First-principles data

Crystal	Symmetry	System	Method	Result
Ba₃H₇Re	P6₃/mmc, #194	-	PBE	electron band mass 1.71 m₀
Ge3Si	P-4m2	-1% biaxial strain in the (100) plane	PET-MAD-S 1.6 (machine-learned potential)	energy relative to the unstrained structure 2.120 meV per atom; mean in-plane normal stress in the tension-positive convention -1.523 GPa